{"compound": "Si(nPr)(OMe)3 adsorbed on hydroxylated anatase TiO2(001), with 4.7 terminal OH per nm²", "system": "coverage 0.78 per nm², intact", "method": "r2SCAN+rVV10", "remark": "the real surface's reconstruction is left out", "deformation energy of the surface [eV]": 1.63, "deformation energy of the adsorbate [eV]": 3.15, "interaction energy of the deformed adsorbate and surface [eV]": -6.51, "nonlocal dispersion term of the adsorption energy [eV]": -0.81}
{"compound": "SiMe3(OMe) adsorbed on bare Ir(111)", "system": "molecularly adsorbed at 0.98 per nm²", "method": "r2SCAN+rVV10", "deformation energy of the surface [eV]": 0.05, "deformation energy of the adsorbate [eV]": 0.18, "interaction energy of the deformed adsorbate and surface [eV]": -1.12, "nonlocal dispersion term of the adsorption energy [eV]": -0.62}
{"compound": "HfCp2Cl2 adsorbed on amorphous SiO2 with 4.1 Si-CH3 per nm²", "system": "coverage 0.69 per nm², intact", "method": "r2SCAN+rVV10", "remark": "one small patch, and a learned potential made the glass", "deformation energy of the surface [eV]": 0.01, "deformation energy of the adsorbate [eV]": 0.01, "interaction energy of the deformed adsorbate and surface [eV]": -0.71, "nonlocal dispersion term of the adsorption energy [eV]": -0.40}
{"compound": "Br adatom on hydroxylated monoclinic ZrO2(-111) with 4.5 bridging OH per nm²", "system": "adsorbate density 0.75 nm^-2", "method": "r2SCAN+rVV10", "deformation energy of the surface [eV]": 0.34, "interaction energy of the deformed adsorbate and surface [eV]": -1.55, "nonlocal dispersion term of the adsorption energy [eV]": -0.20, "zero-point energy change on adsorption [eV]": 0.02, "highest harmonic wavenumber of the adsorbate [cm-1]": 127}
{"compound": "SiMe3(NMe2) adsorbed on Si(110), with one H on each top Si atom", "system": "molecularly adsorbed at 0.80 per nm²", "method": "r2SCAN+rVV10", "deformation energy of the surface [eV]": 0.00, "deformation energy of the adsorbate [eV]": 0.01, "interaction energy of the deformed adsorbate and surface [eV]": -0.43, "nonlocal dispersion term of the adsorption energy [eV]": -0.32}
{"compound": "trisilylamine adsorbed on hydroxylated α-Al2O3(0001), with 15.3 bridging OH per nm²", "system": "molecularly adsorbed at 0.73 per nm²", "method": "r2SCAN+rVV10", "deformation energy of the surface [eV]": 0.00, "deformation energy of the adsorbate [eV]": 0.09, "interaction energy of the deformed adsorbate and surface [eV]": -0.67, "nonlocal dispersion term of the adsorption energy [eV]": -0.38}
{"compound": "pyridine adsorbed on fluorinated monoclinic HfO2(-111), with 18.3 F per nm²", "system": "molecularly adsorbed at 0.76 per nm²", "method": "r2SCAN+rVV10", "remark": "the surface is metastable, as it has a lower form; a bond of the surface opens", "deformation energy of the surface [eV]": 0.78, "deformation energy of the adsorbate [eV]": 0.03, "interaction energy of the deformed adsorbate and surface [eV]": -2.26, "nonlocal dispersion term of the adsorption energy [eV]": -0.40}
{"compound": "CF2 adsorbed on Ru(0001), with a quarter layer of O in hcp hollows (2×2)", "system": "coverage 0.99 per nm², intact", "method": "r2SCAN+rVV10", "remark": "a lower site may have been missed; at best metastable, as a reacted form is lower in r2SCAN+rVV10", "deformation energy of the surface [eV]": 0.16, "deformation energy of the adsorbate [eV]": 0.23, "interaction energy of the deformed adsorbate and surface [eV]": -3.22, "nonlocal dispersion term of the adsorption energy [eV]": -0.27, "zero-point energy change on adsorption [eV]": 0.07, "highest harmonic wavenumber of the adsorbate [cm-1]": 1114}